Calculated properties

Task: estimate the binary-encounter-Bethe (BEB) theory on Hartree-Fock orbitals with an ωB97M-V threshold result for gaseous W(PF3)4 (name: tetrakis(trifluorophosphine)tungsten) (remark: not checked against measurements).
Answer: total ionisation cross section σ_ion for 10 eV electrons 0.488 Å², total ionisation cross section σ_ion for 12 eV electrons 1.44 Å², total ionisation cross section σ_ion for 15 eV electrons 2.74 Å², total ionisation cross section σ_ion for 20 eV electrons 5.21 Å², total ionisation cross section σ_ion for 30 eV electrons 12.2 Å² and total ionisation cross section σ_ion for 50 eV electrons 20.1 Å²

Task: estimate the binary-encounter-Bethe (BEB) theory on G0W0 levels//ωB97X-D3(BJ) result for gaseous Zn(OtBu)2 (name: bis(tert-butoxo)zinc) (remark: not checked against measurements).
Answer: total ionisation cross section σ_ion for 10 eV electrons 0.0539 Å², total ionisation cross section σ_ion for 12 eV electrons 0.715 Å², total ionisation cross section σ_ion for 15 eV electrons 3.18 Å², total ionisation cross section σ_ion for 20 eV electrons 9.33 Å², total ionisation cross section σ_ion for 30 eV electrons 18.6 Å² and total ionisation cross section σ_ion for 50 eV electrons 26.7 Å²

Q: What does binary-encounter-Bethe (BEB) theory on G0W0 levels//ωB97X-D3(BJ) give for gaseous Se(NH2)(OiPr) (name: amido(isopropoxo)selenium) (remark: not checked against measurements)?
A: The total ionisation cross section σ_ion for 10 eV electrons is 0.295 Å², the total ionisation cross section σ_ion for 12 eV electrons is 1.03 Å², the total ionisation cross section σ_ion for 15 eV electrons is 2.82 Å², the total ionisation cross section σ_ion for 20 eV electrons is 6.61 Å², the total ionisation cross section σ_ion for 30 eV electrons is 12.1 Å² and the total ionisation cross section σ_ion for 50 eV electrons is 16.6 Å².

Q: What does binary-encounter-Bethe (BEB) theory on G0W0 levels//ωB97X-D3(BJ) give for gaseous MnS2 (name: manganese disulfide) (remark: not checked against measurements; spin-contaminated)?
A: The total ionisation cross section σ_ion for 10 eV electrons is 0.0773 Å², the total ionisation cross section σ_ion for 12 eV electrons is 1.05 Å², the total ionisation cross section σ_ion for 15 eV electrons is 3.07 Å², the total ionisation cross section σ_ion for 20 eV electrons is 5.76 Å², the total ionisation cross section σ_ion for 30 eV electrons is 9.10 Å² and the total ionisation cross section σ_ion for 50 eV electrons is 11.3 Å².

Task: estimate the binary-encounter-Bethe (BEB) theory on G0W0 levels//ωB97X-D3(BJ) result for gaseous ZnEt(iBu) (name: ethyl(isobutyl)zinc) (remark: not checked against measurements).
Answer: total ionisation cross section σ_ion for 10 eV electrons 0.227 Å², total ionisation cross section σ_ion for 12 eV electrons 0.800 Å², total ionisation cross section σ_ion for 15 eV electrons 3.03 Å², total ionisation cross section σ_ion for 20 eV electrons 7.67 Å², total ionisation cross section σ_ion for 30 eV electrons 14.4 Å² and total ionisation cross section σ_ion for 50 eV electrons 19.8 Å²

Task: estimate the binary-encounter-Bethe (BEB) theory on G0W0 levels//ωB97X-D3(BJ) result for gaseous SnMe2 (name: dimethyltin) (remark: not checked against measurements).
Answer: total ionisation cross section σ_ion for 10 eV electrons 0.628 Å², total ionisation cross section σ_ion for 12 eV electrons 1.53 Å², total ionisation cross section σ_ion for 15 eV electrons 2.99 Å², total ionisation cross section σ_ion for 20 eV electrons 5.86 Å², total ionisation cross section σ_ion for 30 eV electrons 9.33 Å² and total ionisation cross section σ_ion for 50 eV electrons 11.5 Å²

Q: What does binary-encounter-Bethe (BEB) theory on G0W0 levels//ωB97X-D3(BJ) give for gaseous SnMeBr (name: bromo(methyl)tin) (remark: not checked against measurements)?
A: The total ionisation cross section σ_ion for 10 eV electrons is 0.307 Å², the total ionisation cross section σ_ion for 12 eV electrons is 1.42 Å², the total ionisation cross section σ_ion for 15 eV electrons is 3.44 Å², the total ionisation cross section σ_ion for 20 eV electrons is 6.66 Å², the total ionisation cross section σ_ion for 30 eV electrons is 10.3 Å² and the total ionisation cross section σ_ion for 50 eV electrons is 12.5 Å².

Task: estimate the binary-encounter-Bethe (BEB) theory on Hartree-Fock orbitals with an ωB97M-V threshold result for gaseous Sb(OH)(OiPr)2 (name: hydroxodiisopropoxoantimony) (remark: not checked against measurements).
Answer: total ionisation cross section σ_ion for 10 eV electrons 0.0618 Å², total ionisation cross section σ_ion for 12 eV electrons 0.367 Å², total ionisation cross section σ_ion for 15 eV electrons 1.88 Å², total ionisation cross section σ_ion for 20 eV electrons 6.66 Å², total ionisation cross section σ_ion for 30 eV electrons 14.4 Å² and total ionisation cross section σ_ion for 50 eV electrons 21.4 Å²

Task: estimate the binary-encounter-Bethe (BEB) theory on G0W0 levels//ωB97X-D3(BJ) result for gaseous GaI2 (name: gallium diiodide) (remark: not checked against measurements).
Answer: total ionisation cross section σ_ion for 10 eV electrons 0.266 Å², total ionisation cross section σ_ion for 12 eV electrons 2.02 Å², total ionisation cross section σ_ion for 15 eV electrons 4.91 Å², total ionisation cross section σ_ion for 20 eV electrons 8.54 Å², total ionisation cross section σ_ion for 30 eV electrons 12.5 Å² and total ionisation cross section σ_ion for 50 eV electrons 14.5 Å²

Task: estimate the binary-encounter-Bethe (BEB) theory on G0W0 levels//ωB97X-D3(BJ) result for gaseous AsH2(tBu) (name: (tert-butyl)arsine) (remark: not checked against measurements).
Answer: total ionisation cross section σ_ion for 10 eV electrons 0.158 Å², total ionisation cross section σ_ion for 12 eV electrons 0.736 Å², total ionisation cross section σ_ion for 15 eV electrons 2.65 Å², total ionisation cross section σ_ion for 20 eV electrons 6.64 Å², total ionisation cross section σ_ion for 30 eV electrons 12.2 Å² and total ionisation cross section σ_ion for 50 eV electrons 16.2 Å²

Q: What does binary-encounter-Bethe (BEB) theory on Hartree-Fock orbitals with an ωB97M-V threshold give for gaseous InO2 (name: indium dioxide) (remark: not checked against measurements)?
A: The total ionisation cross section σ_ion for 10 eV electrons is 0.0303 Å², the total ionisation cross section σ_ion for 12 eV electrons is 0.352 Å², the total ionisation cross section σ_ion for 15 eV electrons is 1.06 Å² and the total ionisation cross section σ_ion for 20 eV electrons is 2.35 Å².

Q: What does binary-encounter-Bethe (BEB) theory on G0W0 levels//ωB97X-D3(BJ) give for gaseous RhCl (name: rhodium monochloride) (remark: not checked against measurements)?
A: The total ionisation cross section σ_ion for 10 eV electrons is 0.190 Å², the total ionisation cross section σ_ion for 12 eV electrons is 1.04 Å², the total ionisation cross section σ_ion for 15 eV electrons is 2.84 Å², the total ionisation cross section σ_ion for 20 eV electrons is 5.24 Å², the total ionisation cross section σ_ion for 30 eV electrons is 8.13 Å² and the total ionisation cross section σ_ion for 50 eV electrons is 10.2 Å².

Q: What does binary-encounter-Bethe (BEB) theory on G0W0 levels//ωB97X-D3(BJ) give for gaseous Ta(GeH3)Cl4 (name: tetrachloro(germyl)tantalum) (remark: not checked against measurements)?
A: The total ionisation cross section σ_ion for 10 eV electrons is 0.0632 Å², the total ionisation cross section σ_ion for 12 eV electrons is 0.513 Å², the total ionisation cross section σ_ion for 15 eV electrons is 3.57 Å², the total ionisation cross section σ_ion for 20 eV electrons is 9.55 Å², the total ionisation cross section σ_ion for 30 eV electrons is 17.0 Å² and the total ionisation cross section σ_ion for 50 eV electrons is 22.3 Å².

Task: estimate the binary-encounter-Bethe (BEB) theory on G0W0 levels//ωB97X-D3(BJ) result for gaseous InH2(NEtMe) (name: (ethylmethylamido)dihydridoindium) (remark: not checked against measurements).
Answer: total ionisation cross section σ_ion for 10 eV electrons 0.370 Å², total ionisation cross section σ_ion for 12 eV electrons 1.07 Å², total ionisation cross section σ_ion for 15 eV electrons 2.87 Å², total ionisation cross section σ_ion for 20 eV electrons 6.58 Å², total ionisation cross section σ_ion for 30 eV electrons 11.8 Å² and total ionisation cross section σ_ion for 50 eV electrons 16.1 Å²

Q: What does binary-encounter-Bethe (BEB) theory on G0W0 levels//ωB97X-D3(BJ) give for gaseous TiCl2(NH2) (name: amidodichlorotitanium) (remark: not checked against measurements)?
A: The total ionisation cross section σ_ion for 10 eV electrons is 0.0583 Å², the total ionisation cross section σ_ion for 12 eV electrons is 0.280 Å², the total ionisation cross section σ_ion for 15 eV electrons is 2.22 Å², the total ionisation cross section σ_ion for 20 eV electrons is 5.43 Å², the total ionisation cross section σ_ion for 30 eV electrons is 9.54 Å² and the total ionisation cross section σ_ion for 50 eV electrons is 12.7 Å².

Q: What does binary-encounter-Bethe (BEB) theory on G0W0 levels//ωB97X-D3(BJ) give for gaseous IrH(CO)3 (name: tricarbonylhydridoiridium) (remark: not checked against measurements)?
A: The total ionisation cross section σ_ion for 10 eV electrons is 0.348 Å², the total ionisation cross section σ_ion for 12 eV electrons is 1.28 Å², the total ionisation cross section σ_ion for 15 eV electrons is 2.81 Å², the total ionisation cross section σ_ion for 20 eV electrons is 5.70 Å², the total ionisation cross section σ_ion for 30 eV electrons is 10.5 Å² and the total ionisation cross section σ_ion for 50 eV electrons is 14.7 Å².

Q: What does binary-encounter-Bethe (BEB) theory on G0W0 levels//ωB97X-D3(BJ) give for gaseous ZnMeEt (name: ethyl(methyl)zinc) (remark: not checked against measurements)?
A: The total ionisation cross section σ_ion for 10 eV electrons is 0.141 Å², the total ionisation cross section σ_ion for 12 eV electrons is 0.556 Å², the total ionisation cross section σ_ion for 15 eV electrons is 1.86 Å², the total ionisation cross section σ_ion for 20 eV electrons is 4.58 Å², the total ionisation cross section σ_ion for 30 eV electrons is 8.55 Å² and the total ionisation cross section σ_ion for 50 eV electrons is 11.8 Å².

Q: What does binary-encounter-Bethe (BEB) theory on G0W0 levels//ωB97X-D3(BJ) give for gaseous Zr(NH2)2(NMe2)2 (name: diamidobis(dimethylamido)zirconium) (remark: not checked against measurements)?
A: The total ionisation cross section σ_ion for 10 eV electrons is 0.957 Å², the total ionisation cross section σ_ion for 12 eV electrons is 2.47 Å², the total ionisation cross section σ_ion for 15 eV electrons is 5.53 Å², the total ionisation cross section σ_ion for 20 eV electrons is 11.9 Å², the total ionisation cross section σ_ion for 30 eV electrons is 20.6 Å² and the total ionisation cross section σ_ion for 50 eV electrons is 27.6 Å².

Q: What does binary-encounter-Bethe (BEB) theory on G0W0 levels//ωB97X-D3(BJ) give for gaseous Zr(NH2)4 (name: tetraamidozirconium) (remark: not checked against measurements)?
A: The total ionisation cross section σ_ion for 10 eV electrons is 0.377 Å², the total ionisation cross section σ_ion for 12 eV electrons is 1.52 Å², the total ionisation cross section σ_ion for 15 eV electrons is 3.70 Å², the total ionisation cross section σ_ion for 20 eV electrons is 7.42 Å², the total ionisation cross section σ_ion for 30 eV electrons is 12.3 Å² and the total ionisation cross section σ_ion for 50 eV electrons is 16.3 Å².

Q: What does binary-encounter-Bethe (BEB) theory on G0W0 levels//ωB97X-D3(BJ) give for gaseous Rh(O)H2 (name: dihydridooxorhodium) (remark: not checked against measurements)?
A: The total ionisation cross section σ_ion for 10 eV electrons is 0.0488 Å², the total ionisation cross section σ_ion for 12 eV electrons is 0.371 Å², the total ionisation cross section σ_ion for 15 eV electrons is 1.33 Å², the total ionisation cross section σ_ion for 20 eV electrons is 3.23 Å², the total ionisation cross section σ_ion for 30 eV electrons is 5.66 Å² and the total ionisation cross section σ_ion for 50 eV electrons is 7.69 Å².

Task: estimate the binary-encounter-Bethe (BEB) theory on G0W0 levels//ωB97X-D3(BJ) result for gaseous phenol (remark: not checked against measurements).
Answer: total ionisation cross section σ_ion for 10 eV electrons 0.334 Å², total ionisation cross section σ_ion for 12 eV electrons 0.996 Å², total ionisation cross section σ_ion for 15 eV electrons 2.51 Å², total ionisation cross section σ_ion for 20 eV electrons 5.71 Å², total ionisation cross section σ_ion for 30 eV electrons 10.6 Å² and total ionisation cross section σ_ion for 50 eV electrons 14.8 Å²

Task: estimate the binary-encounter-Bethe (BEB) theory on G0W0 levels//ωB97X-D3(BJ) result for gaseous CHCl=CHCl (name: (Z)-1,2-dichloroethylene) (remark: not checked against measurements).
Answer: total ionisation cross section σ_ion for 10 eV electrons 0.0194 Å², total ionisation cross section σ_ion for 12 eV electrons 0.330 Å², total ionisation cross section σ_ion for 15 eV electrons 1.61 Å², total ionisation cross section σ_ion for 20 eV electrons 4.19 Å², total ionisation cross section σ_ion for 30 eV electrons 7.89 Å² and total ionisation cross section σ_ion for 50 eV electrons 10.9 Å²

Q: What does binary-encounter-Bethe (BEB) theory on G0W0 levels//ωB97X-D3(BJ) give for gaseous B(OMe)2 (name: dimethoxoboron) (remark: not checked against measurements)?
A: The total ionisation cross section σ_ion for 10 eV electrons is 0.203 Å², the total ionisation cross section σ_ion for 12 eV electrons is 0.462 Å², the total ionisation cross section σ_ion for 15 eV electrons is 1.32 Å², the total ionisation cross section σ_ion for 20 eV electrons is 3.47 Å², the total ionisation cross section σ_ion for 30 eV electrons is 7.02 Å² and the total ionisation cross section σ_ion for 50 eV electrons is 10.2 Å².

Q: What does binary-encounter-Bethe (BEB) theory on G0W0 levels//ωB97X-D3(BJ) give for gaseous IrCl3(NH2) (name: amidotrichloroiridium) (remark: not checked against measurements)?
A: The total ionisation cross section σ_ion for 10 eV electrons is 0.0189 Å², the total ionisation cross section σ_ion for 12 eV electrons is 0.733 Å², the total ionisation cross section σ_ion for 15 eV electrons is 3.31 Å², the total ionisation cross section σ_ion for 20 eV electrons is 7.86 Å², the total ionisation cross section σ_ion for 30 eV electrons is 13.8 Å² and the total ionisation cross section σ_ion for 50 eV electrons is 18.5 Å².